[DFT (r2SCAN)] gadolinium rhenium boride GdReB₂ (space group Pnma): E_form = -0.50 eV/atom